PBEsol predicts that a single aluminum adatom at an A-type step, with its square microfacet, on Au(111) (remark: the adatom is metastable, as it's lower once it enters or rearranges the surface) has an energy at the step's foot relative to the terrace of -0.955 eV.
r²SCAN+rVV10 predicts that a single bismuth adatom at an A-type step, with its square microfacet, on Pt(111) (remark: the slab's magnetism may be an artefact) has an energy at the step's foot relative to the terrace of -0.761 eV.